Q: What does RPBE give for a tetragonal Co4Ni5(301) slab (space group I4/mmm, tetragonal) (remark: on (301), O next to Co and Ni, H to Co)?
A: The dissociative chemisorption energy of H2O with fragments on neighbouring sites at the RPBE level is -0.29 eV.

Task: estimate the RPBE result for a NaCl-type hafnium monocarbide(100) slab (remark: on (100), O next to Hf, H to C).
Answer: dissociative chemisorption energy of H2O with fragments on neighbouring sites at the RPBE level -0.68 eV

Task: estimate the RPBE result for a rhombohedral Mg3Ag4Ga(01-18) slab (space group R-3m, rhombohedral) (remark: on (01−18), nearest to Ag and Mg).
Answer: dissociative chemisorption energy of H2O with fragments on neighbouring sites at the RPBE level -0.87 eV

Task: estimate the RPBE result for an orthorhombic Y3Co(010) slab (space group Pnma, orthorhombic) (remark: on (010), O next to Y, H to Co and Y).
Answer: dissociative chemisorption energy of H2O with fragments on neighbouring sites at the RPBE level -2.52 eV